First-principles data

According to DFT-r2SCAN, an O atom (bonded to 2 In and 1 Ga; 3.16 Å from the defect) at interstitial H (charge -1; as H on metal; nearest metals Ga at 1.6 Å, Zn at 3.0 Å, In at 3.0 Å, Zn at 3.1 Å and Ga at 3.2 Å) in amorphous InGaZnO$_4$ quenched at 270 K/ps (remark: not checked against measurements; a learned potential made the glass; usually not the lowest form at this charge; includes a lasting rearrangement of the glass; without the cell's charged background, about 0.2 eV higher per unit of positive charge; with the core hole its sign may differ) has an initial-state ΔBE(O 1s) vs. the O mean in the defect-free film of 0.05 eV and a change in the atom's initial-state O 1s binding energy on introducing the defect of 0.01 eV.